wurtzite AlN in P63mc, S_{N}–Si_{Al}, charge +1, spin 1/2, about Cs symmetry, nucleus: Al with 4 N at 1.89 to 1.93 Å, 3.28 Å from the atom with the most spin | HSE06 (remark: the isotropic part lacks core polarization) | principal ²⁷Al hyperfine value (smallest in size): 51.8 MHz | principal ²⁷Al hyperfine value (middle in size): 51.8 MHz | principal ²⁷Al hyperfine value (largest in size): 59.6 MHz
F migration toward the Si-terminated (10-12) face of TaSi2 from below, the most weakly bound atom of an adsorbed layer of 9.8 F atoms/nm² (10 per cell), with the others left on the surface, from its most stable site 2.15 to 4.3 Å deep to that up to 2.15 Å deep | r2SCAN+rVV10 on rescaled rev-vdW-DF2 geometries (remark: not checked against measurements; the layer reconstructs the surface, and other reconstructions may be lower; metastable, as a structure with a displaced host atom lies lower; the saddle leads to a state with a displaced host atom; not the effective barrier, as the route passes a lower minimum that would trap the atom) | energy of the saddle point relative to the starting site (without zero-point energy): 1.02 eV
single S atom adsorbed on Os(0001) | r2SCAN+rVV10 | distance to the nearest Os atom (at its lowest site): 2.34 Å | height above the clean surface's outermost atom (at its lowest site): 1.71 Å | Bader charge (at its lowest site): -0.48 e | magnitude of its Hirshfeld spin moment (at its lowest site): 0.00 μB | energy in the hcp hollow less that in the fcc hollow: -0.068 eV
clean Ru(0001), band of the W-F stretch of F bonded to Ru and W (2 modes per cell) at the reacting site after the step WF4* → WF3* + F* (earlier: WF6 dissociates at its bond to F, then the fragment gives F to the face), 1.0 nm² cell | PBEsol (remark: not checked against measurements; the product may have lower forms) | infrared intensity (per cell, field normal to the surface): 1.6 km/mol
Pt(CH3)3Cp adsorbed on Si-terminated PtSi(011) (axes b < a < c) precovered with 17.7 Pt per nm², 1.58 nm² cell | RPBE//rev-vdW-DF2 (remark: the same calculation in rev-vdW-DF2 missed its lab check on clean surfaces; it binds differently on the clean surface) | change in adsorption energy from the clean surface (positive if weaker): -0.20 eV
gallium zinc oxide (amorphous, 2 Ga per 1 Zn), O atom (bonded to 2 Ga and 1 Zn; 1.60 Å from the defect) at interstitial H (charge +1; as a hydroxyl; nearest metals Ga at 2.3 Å, Zn at 2.4 Å, Ga at 2.5 Å, Ga at 2.5 Å and Zn at 2.6 Å) | r2SCAN (remark: such values missed their lab check; a learned potential made the glass; the sign means little, as η is near 1) | quadrupole coupling C_Q of ¹⁷O: -3.80 MHz | field-gradient asymmetry η: 0.95
ferroelectric orthorhombic HfO2, Sc_{Hf}–Ta_{Hf}, charge +1, spin 1/2, about C1 symmetry, nucleus: O with 1 Sc at 2.15 Å and 2 Hf at 2.24 Å, with the most spin | HSE06 (remark: the electron may be partly the host's own) | isotropic ¹⁷O hyperfine coupling a: -47.6 MHz | axial ¹⁷O hyperfine coupling b (A∥ = a + 2b): -122 MHz | quadrupole coupling eQVzz/h of ¹⁷O: -13.8 MHz | field-gradient asymmetry η: 0.06 | net spin on the atom (in its Voronoi cell): 0.816 electrons | net s spin on the atom (in its PAW sphere): 0.012 electrons
vitreous SrTiO3, reaction Ti-O + H2 → Ti-H + H-O of one molecule with one Ti-O bond, at one 1.99 Å bond picked as typical, with the attacked Ti bonded to 5 O, and the leaving O to 2 Ti and 2 Sr at angles of 86°, 97° and 101° to the bond, before the molecule comes | r2SCAN+rVV10 (remark: a learned potential made the glass) | Bader charge of the attacked Ti: 2.22 e | Bader charge of the leaving O: -1.30 e
reaction [CuBr(H2O)4]⁺ + Br⁻ ⇌ [CuBr2(H2O)3] + H2O in aqueous solution | PBE0-D3(BJ)/SMD//B3LYP-D4 with 12 explicit outer waters (remark: the same calculation in ωB97M-V/SMD missed its lab check; the method's mean absolute error on like measurements is 3.3 log units) | log10 of the binding constant at 25 °C: 1.1
amorphous In-Ga oxide (In:Ga = 1:2), Ga atom (bonded to 5 O and 1 H; to 5 O without the defect; 1.87 Å from the defect) at interstitial H (charge -1; as H on metal; nearest metals Ga at 1.7 Å, Ga at 1.9 Å, In at 3.3 Å, Ga at 3.4 Å and Ga at 3.4 Å) | HSE06 on r2SCAN geometries (remark: such values missed their lab check; a learned potential made the glass; usually not the lowest form at this charge) | quadrupole coupling C_Q of ⁷¹Ga: -12.0 MHz
β-Si3N4 in P63/m, C on Si's site next to a vacancy of N, on the N site with 3 Si neighbours at a mean 1.74 Å, net spin 1 μB at charge -2 and 0 μB at charge -3, in a metastable form at charge -3 | r2SCAN (remark: the same atoms are lower as another defect; this method missed its lab check) | transition level above valence band (-2/-3): 4.98 eV | transition level below conduction band (-2/-3): 0.01 eV
a-InGaZnO4 at a low density of 5.53 g/cm³, metal with a share of the trapped electrons at an O vacancy holding one H (charge -1; with two electrons trapped on metals) | LAK on r2SCAN geometries (remark: such values missed their lab check, which had only other elements; a learned potential made the glass; some sites may ionize in a larger cell; some sites aren't minima in HSE06; some sites include a lasting rearrangement of the glass; most sites are probably less stable than at charge +1) | size of the quadrupole coupling C_Q of ¹¹⁵In (mean over 32 sites where that is In): 328 MHz | size of the quadrupole coupling C_Q of ¹¹⁵In (lowest of 32 sites where that is In): 146 MHz | size of the quadrupole coupling C_Q of ¹¹⁵In (highest of 32 sites where that is In): 579 MHz | scatter (1σ) of the size of the quadrupole coupling C_Q of ¹¹⁵In (over 32 sites where that is In): 113 MHz | size of the quadrupole coupling C_Q of ¹¹⁵In (mean over the 12 sites where it's bonded to 3 O): 363 MHz | size of the quadrupole coupling C_Q of ¹¹⁵In (mean over the 13 sites where it's bonded to 4 O): 292 MHz
Mo in Im-3m, random substitution of molybdenum by fluorine, 6.0 per 100 lattice sites | PBEsol (remark: many defects may have changed form on relaxing) | typical distance from F to the nearest F: 2.58 Å | typical distance from F to the nearest Mo: 2.16 Å | typical distance from Mo to the nearest Mo: 2.65 Å
ZnF2(110) with one added ZnF2 unit, reaction Zn* + F* + Si(CH3)3(OCH3)(g) → Zn(OCH3)* + SiF(CH3)3(g) at the added Zn atom (originally bonded to 5 F), 1.65 nm² cell | ωB97M-V//r2SCAN+rVV10 (remark: not checked against measurements) | reaction energy of the ligand's uptake: -0.44 eV
clean InP(110), reaction WF6 → WF5* + F* (dissociative adsorption), 1.47 nm² cell | transition-state theory on HSE06-D3(BJ)//r2SCAN+rVV10 (remark: r2SCAN+rVV10 missed its lab check on barriers) | log10 of the rate constant of crossing the barrier in s⁻¹ (from the adsorbed state, 300 °C): 6.1 | log10 of the rate constant of crossing the barrier in s⁻¹ (from the adsorbed state, 400 °C): 7.1
Si4O5N2 on Si(001), N atom (bonded to 3 Si at 1.72 to 1.77 Å; 3.8 Å from the defect's centre; 1.7 Å into the amorphous Si4O5N2 from the interface) at a Si dangling bond (backed by three Si, a model of the Pb1 centre) with added O (charge +1; 0.5 Å into the Si from the interface) in a stack | HSE06 ΔSCF (remark: atoms' shifts narrowly missed their lab check; one small model of the interface) | core-level N 1s binding-energy shift (relative to the mean line inside the amorphous Si4O5N2 without the defect): 0.00 eV
α-cristobalite SiO2(101) with 4.9 single silanols per nm², band of the bend of OH bonded to Si (the 2nd highest in wavenumber of 4 such; one mode per cell) at the reacting site after the step O-H* + Si(nPr)(OMe)3 → O-Si(nPr)(OMe)2* + MeOH, 1.6 nm² cell | PBEsol (remark: such values missed their lab check in r2SCAN+rVV10; the product may have lower forms) | harmonic wavenumber: 1025 cm-1
pristine (101) facet of anatase TiO2, F atom (bonded to C; one of 7 alike) of intact adsorbed octafluorocyclobutane, coverage 0.86 per nm² | r2SCAN ΔSCF on r2SCAN+rVV10 geometries (remark: its lab check passed, but had no case like this) | core-level F 1s binding energy (from the vacuum level of the adsorbate-free surface, calibrated to one measured line): 694.21 eV
single H atom adsorbed on monolayer 1T-PtS2 | rev-vdW-DF2 (remark: the same calculation in r2SCAN+rVV10 missed its lab check on barriers) | hopping diffusion barrier in the easiest direction: 0.593 eV
addition reaction OsO4 + BCl3 → OsO3(BCl2O)Cl in the gas phase | ωB97M-V on a saddle from the learned potential OrbMol-v2 (remark: not checked against measurements; DFT didn't confirm this saddle) | transition-state electronic energy relative to the separated reactants (singlet path, step 2 of 2): 51.1 kJ/mol
amorphous indium gallium zinc oxide with an atomic ratio of In:Ga:Zn = 1:4:1, In atom (neighbours O at 2.03, 2.12, 2.12, 2.25 and 2.31 Å; nearest metal Ga at 2.99 Å; 2.46 Å from the defect) at an O vacancy (charge +2; the missing O was bonded to 3 In and 1 Ga; nearest metals In at 2.4 Å, In at 2.5 Å, In at 2.5 Å, Ga at 2.5 Å and Ga at 3.2 Å) | r2SCAN (remark: such values missed their lab check, which had only other elements; a learned potential made the glass; includes a lasting rearrangement of the glass) | quadrupole coupling C_Q of ¹¹⁵In: 273 MHz | field-gradient asymmetry η: 0.37
indium gallium oxide (amorphous, 1 In per 1 Ga), O atom (neighbours Ga at 1.96 Å (which has 5 O), In at 2.15 Å (5 O), In at 2.21 Å (4 O), In at 2.31 Å (6 O); 2.65 Å from the defect) at an O vacancy holding one H (charge +1; as H on metal; the missing O was bonded to 2 In and 1 Ga; nearest metals Ga at 1.7 Å, In at 2.2 Å, In at 2.3 Å, In at 3.6 Å and In at 3.7 Å) | r2SCAN (remark: not checked against measurements; a learned potential made the glass; without the cell's charged background, about 0.2 eV higher per unit of positive charge; with the core hole its sign may differ) | initial-state O 1s binding-energy shift (relative to its element's mean in the defect-free film): 1.21 eV | initial-state O 1s binding-energy shift (relative to the same atom without the defect): 0.65 eV
monoclinic ZrO2 in P21/c, Nb on Zr's site next to a vacancy of O, charge 0, spin 1/2, on the O site with 4 Zr at a mean 2.21 Å, about C1 symmetry, nucleus: Zr with 7 O at 2.05 to 2.27 Å, 3.57 Å from the atom with the most spin | PBEsol on HSE06 geometries (remark: hardly checked against measurements for such a metal; the isotropic part lacks core polarization) | axial ⁹¹Zr hyperfine coupling b (A∥ = a + 2b): -0.35 MHz
t-Hf0.5Zr0.5O2 (100) slab in vacuum (P42/nmc, 8 cation layers), indexed on a 3.6 × 3.6 × 5.2 Å cell, Hf and Zr in alternate planes, with 1 × (O added as a peroxide) on each face per 37 Å² cell | PBEsol on r2SCAN+rVV10 geometries (remark: not checked against measurements) | energy of the crystal that it was cut from relative to the bulk monoclinic (P21/c) phase: 106.7 meV per cation
oxidative addition reaction Ir(Me-amd)(CO)(g) + HI(g) → IrH(Me-amd)I(CO)(g), Me-amd: N,N'-dimethylacetamidinate | ωB97X-D3(BJ) | I-H distance (broken bond, in the product): 3.20 Å | I-H Mayer bond order (broken bond, in the product): 0.03 | Ir-I distance (new bond in the product): 2.59 Å | Ir-I Mayer bond order (new bond in the product): 0.84 | Ir-H distance (new bond in the product): 1.53 Å | Ir-H Mayer bond order (new bond in the product): 0.96
slab of Ge(110) whose top-layer atoms are each capped with one H, etch step (*Ge)(*GeH)2Ge• + Br2(g) → (*Ge)(*GeH)2GeBr + Br(g) (the dangling bond taking Br from Br2), 1.36 nm² cell | HSE06-D3(BJ)//r2SCAN+rVV10 (remark: not checked against measurements; without the halogen atom's spin-orbit coupling) | adsorption energy before reaction (negative if bound): -0.49 eV | reaction energy (from the separated reactants to the separated products): -1.20 eV
CMo2 in Pbcn, diffusion of interstitial F, in the fastest direction, along [001], under 1 bar each of HF and H2, as if the solution stayed dilute and no compound formed | r2SCAN + harmonic transition-state theory (remark: not checked against measurements) | log10 of the permeability in atoms/(m s) (100 °C): -30.3 | log10 of the permeability in atoms/(m s) (400 °C): -9.1 | log10 of the permeability in atoms/(m s) (800 °C): 0.8
indium zinc oxide (amorphous, 1 In per 5 Zn), O atom (bonded to 1 In and 3 Zn; 3.19 Å from the defect) at an O vacancy holding one H (charge +1; as H on metal; the missing O was bonded to 1 In and 3 Zn; nearest metals Zn at 2.1 Å, Zn at 2.2 Å, Zn at 2.4 Å, In at 2.4 Å and Zn at 3.1 Å) | r2SCAN (remark: such values missed their lab check; a learned potential made the glass; the sign means little, as η is near 1) | quadrupole coupling C_Q of ¹⁷O: 1.69 MHz | field-gradient asymmetry η: 0.93
gallium on the silicon site near the interface of Si3N4 on polar-face Al0.25Ga0.75N, 0.8 Å into the amorphous Si3N4 from interface 2, the N face, (000-1), of Al0.25Ga0.75N against Si3N4, at a site bonded to 4 N | HSE06 (remark: one site in one model; this method missed its lab check) | vertical level above valence band of Al0.25Ga0.75N (charge 0 to -1): 1.99 eV | relaxation energy after the vertical transition (charge 0 to -1): 0.96 eV | mass-weighted displacement ΔQ between the charge states (0/-1): 2.0 amu^½ Å
CH3OH(ads) → CH3(ads) + OH(ads) on η2-phase CuAl(001), Al/Cu-terminated, Miller indices referred to axes b < c < a | optB88-vdW//rev-vdW-DF2 (remark: the same calculation in rev-vdW-DF2 missed its lab check) | activation barrier from the adsorbed reactant: 1.13 eV | energy of the transition state relative to the gas-phase reactant: 0.10 eV
clean TiN(100), N atom (in C2H6N; bonded to 2 C, and to Ti of the surface) of the adsorbed product of the step Sn(NMe2)4 → Sn(NMe2)3* + NMe2*, coverage 0.86 per nm² | r2SCAN on r2SCAN+rVV10 geometries (remark: the product may have lower forms) | Bader charge of N (ground state): -1.24 e
reaction H2* → 2 H* on Al-terminated RuAl(100) precovered with 7.4 CH3 per nm², 1.07 nm² cell | harmonic transition-state theory on rev-vdW-DF2 (remark: this method missed its lab check on clean surfaces' barriers; a stray imaginary mode, so a lower structure may lie near) | log10 of the forward rate constant in s⁻¹ (200 °C): -0.5 | log10 of the forward rate constant in s⁻¹ (300 °C): 1.1 | log10 of the forward rate constant in s⁻¹ (400 °C): 2.3